Calculated properties

Task: estimate the r2SCAN+rVV10 result for C8N2F4 [C2, no. 5].
Answer: magnetization M 0.00 μB per atom

Q: What does Eliashberg theory (on r2SCAN's linear response, with PBEsol's spin-orbit correction) give for TiTa2Nb2 [C2/m, no. 12]?
A: The Sommerfeld coefficient γ (r2SCAN, SOC-corrected where applicable) is 51.74 mJ/(mol K²), the superconducting transition temperature from anisotropic Eliashberg theory in r2SCAN, including any correction for spin-orbit coupling is 19.2 K, the electron-phonon coupling parameter λel-ph is 1.60, the isotropic Eliashberg Tc is 18.6 K, the spread of the SC gap Δ(k) over the FS (r2SCAN, incl. any SOC correction) is 19 % and the clean-limit London penetration depth (r2SCAN, with any spin-orbit correction) is 59 nm.

Q: What does r2SCAN+rVV10 give for Sb2AsSe2 [C2/m, no. 12]?
A: The heat of formation is -0.20 eV atom⁻¹.

Task: estimate the r²SCAN result for HfTi3N4 [Cmmm].
Answer: density 7.80 g/cm3, decomposition energy ΔEd (compound minus competing phases) 31 meV per atom, cohesive energy (E_coh) 6.85 eV atom⁻¹ and DOS at EF 0.41 per eV per atom

Q: What does r²SCAN give for Pr4GaSe3 [R-3m, no. 166] (remark: 4f levels left out)?
A: The calculated bandgap energy is 0.00 eV.

Task: estimate the PBEsol result for ScNi2Si3 [I4/mmm, no. 139].
Answer: heat of formation -0.74 eV atom⁻¹

Task: estimate the r²SCAN result for Rb2TeS [Pnma, no. 62].
Answer: magnetization M 0.00 μB per atom

Task: estimate the the Bethe-Salpeter equation (on r2SCAN's bands) result for wolframite InTaO4 [P2/c, no. 13].
Answer: BSE binding energy of the lowest singlet exciton 0.743 eV, singlet–triplet exchange splitting of the lowest exciton 114.3 meV, oscillator strength of the first bright exciton along its strongest polarization direction 0.4 per nm³, first bright exciton's total oscillator strength 0.14 per nm³, E(first non-dark singlet) − E(S1) 105 meV and splitting between the lowest singlet and the lowest bright exciton 105 meV